First-principles data

reaction Rh(EtCp)(cod)* + O* → Rh(cyclo[CH2CH2CHCHCH2CHCHCH])(EtCp)* + OH* on Rh(100), cod: 1,5-cyclooctadiene
functional: r2SCAN+rVV10//rev-vdW-DF2
remark: this method puts whole depositions too far uphill; an adsorbed state has a lower form, perhaps behind a barrier; a bond is so stretched that an adsorbate may be little more than its pieces
reaction energy with each species adsorbed separately: -2.32 eV

otherwise H-saturated Ge(001)(2×1), reaction SiH2Cl2(g) → SiHCl2* + H* (dissociative adsorption; SiHCl2 goes to the Sn atom and H to the Ge atom) at the two atoms of one dimer (bare Ge and bare Sn), 2.56 nm² surface cell
functional: RPBE//r2SCAN+rVV10
remark: not checked against measurements; one fragment hasn't reached its own site; other bonds change too; the product isn't quite the equation's
product energy referenced to the separated reactants: 0.41 eV

reaction Ru(cyclo[C(C(CH3)2)CHCHC(CH3)CHCH])(chd)* → Ru(chd)* + cyclo[C(C(CH3)2)CHCHC(CH3)CHCH]* on Ru(10-11), chd: 1,3-cyclohexadiene
functional: RPBE//rev-vdW-DF2
remark: this method puts whole depositions too far uphill; an adsorbate's ring lies on the surface, and has nearly left its metal
reaction energy with each species adsorbed separately: -0.79 eV

the reaction Al(C2H5)I2* → Al(C2H5)I* + I* on Al-terminated D023-ZrAl3(110)
functional: RPBE//rev-vdW-DF2
remark: this method puts whole depositions too far uphill
reaction energy with each species adsorbed separately: -0.38 eV

decomposition of Al(C2H5)2(Cp)* into Al(C₂H₅)₂* and (Cp)* on Al/Ru-terminated RuAl(110)
functional: r2SCAN+rVV10//rev-vdW-DF2
remark: this method puts whole depositions too far uphill; an adsorbate's ring lies on the surface, and has nearly left its metal; the slab's lower magnetic state isn't used
reaction energy with each species adsorbed separately: -0.32 eV

β-Si₃N₄(0001) surface with 6.0 NH₂ groups and 6.0 NH groups per nm², etch step (*N)2(*NH)ZrF + HCl(g) → (*N)2ZrClF···*NH2 (HCl adding across the Zr-N back bond (to *NH); Zr in place of the reacting Si atom; the site also has a dative bond to *NH), 1.50 nm² surface cell
functional: RPBE//r2SCAN+rVV10
remark: not checked against measurements
relative energy of the product (separated reactants = 0): -0.76 eV

the reaction TaH2(NH2)Cp2* → TaH2Cp2* + NH2* on N-terminated ε-TaN(10-11)
functional: rev-vdW-DF2
remark: this method puts whole depositions too far uphill; an adsorbate's ring lies on the surface, and has nearly left its metal
reaction energy with each species adsorbed separately: -1.24 eV

cleavage of CH₃CHCH* into CH₃CCH* and H* on the Al/Cu-terminated (101) surface of θ-phase CuAl₂
functional: optB88-vdW//rev-vdW-DF2
remark: not checked against measurements
reaction energy with each species adsorbed separately: 0.19 eV

CoH(PF₃)₃* dissociation into CoH(PF₃)₂* and PF₃* on the Co/Si-terminated CoSi₂(110) surface
functional: optB88-vdW//rev-vdW-DF2
remark: this method puts whole depositions too far uphill
reaction energy with each species adsorbed separately: -0.54 eV

organosilicate glass (SiCOH) with one methyl group to each Si (modelled as Si22C22O33H66), reaction Si-CH3 + HBr → Si-Br + CH4 of one molecule with one Si-CH3 bond, at one 1.84 Å bond picked as typical, with the attacked Si bonded to O at 1.63, O at 1.63, O at 1.63 and C at 1.84 Å, and the leaving C to 3 H and 1 Si at angles of 111°, 111° and 111° to the bond
functional: r2SCAN+rVV10
remark: this method missed its lab check on reaction energies; the glass is a bond-switching model
energy change on reaction (starting from the free gas and the empty glass, by-product lost to the gas phase, negative if energetically favoured): -1.03 eV

H-covered Ge(001)-2×1, reaction GeCl4(g) + H* → GeCl3* + HCl(g) (exchange with a surface group; the two bonds swap partners) at a surface Ge atom, 2.56 nm² cell
functional: HSE06-D3(BJ)//r2SCAN+rVV10
remark: not checked against measurements
energy of the separated products relative to the separated reactants: -0.72 eV

W(110) at a terrace loading of 0.9 F/nm², etch step *WOF2 + *F → WOF3(g) (the W is an adatom, and takes F from the terrace), 1.13 nm² surface cell
functional: rev-vdW-DF2//r2SCAN+rVV10
remark: not checked against measurements
surface reaction energy before product desorption: 0.34 eV
energy change to the adsorbed product in its lowest-energy binding mode found: -0.12 eV

the reaction SiH3Cl* → SiH2Cl* + H* on Ni/Si-terminated NiSi(111) precovered with 1.9 (EtCp) per nm², 1.54 nm² cell
functional: rev-vdW-DF2
remark: not checked against measurements; an adsorbed state may be short-lived
reaction energy with each species adsorbed separately: -1.08 eV

decomposition of chemisorbed or physisorbed SiCl₃F to surface-bound SiCl₃ and F on Si/Ti-terminated Ti₅Si₃(0001)
functional: optB88-vdW//rev-vdW-DF2
remark: not checked against measurements; the program warned about an electronic state
reaction energy with each species adsorbed separately: -1.69 eV

the reaction CH2NCH* → CH2* + HCN* on Al-terminated Ni2Al3(10-11)
functional: RPBE//rev-vdW-DF2
remark: not checked against measurements
reaction energy with each species adsorbed separately: -0.72 eV

cyclo[CH(SiH₂)CHCHCHCH]* + * → cyclo[CH(SiH)CHCHCHCH]* + H* on Si/Ti-terminated TiSi₂(131) in the C54 structure, Miller indices referred to axes with a < b < c
functional: rev-vdW-DF2
remark: not checked against measurements; an adsorbate has partly split
reaction energy with each species adsorbed separately: -0.13 eV